Calculated properties

Within r²SCAN+D3(BJ), PS$_{2}$ (space group P2$_{1}$) is found to have a density of 2.365 g/cm³, a mean distance to the nearest neighbour of 2.110 Å, a lattice constant a of 7.249 Å, a lattice constant b of 9.957 Å, a lattice constant c of 7.689 Å and a β of the conventional cell of 105.8 °. Within PBEsol+SOC, Ba2MoZnN (space group P4/mmm) is found to have a net moment of 0.29 μB per atom. Within BEEF-vdW, Mg3ZnSe4 (space group R-3m) is found to have a hole mass (harmonic mean over directions) of 0.636 m_e. VTa$_{4}$NbC$_{6}$ (space group P$\bar{3}$m1) was studied in PET-OMAD-S (machine-learned potential), where its energy of formation equals -0.64 eV per atom. Pd₄InGaAl₄ (space group C2/m, #12) (uniaxially strained by -1% along [001]) was studied in r2SCAN, where its lattice constant a equals 12.75 Å, its lattice constant b equals 4.318 Å, its lattice constant c equals 7.422 Å, its density equals 7.161 g/cm³, its mean distance to the nearest neighbour equals 2.518 Å and its shortest distance from Ga to its first shell of neighbours equals 2.532 Å. Within HSE06, BaSrS$_{2}$O$_{8}$ (space group R$\bar{3}$) is found to have a volume of 14.9 Å³ per atom. Within PET-OMAD-S (machine-learned potential), Ca4As2HBr (space group R-3m) is found to have an energy of formation of -1.22 eV per atom. Within r2SCAN, Mg3ZnS4 (space group R-3m) is found to have a static permittivity of 23.3.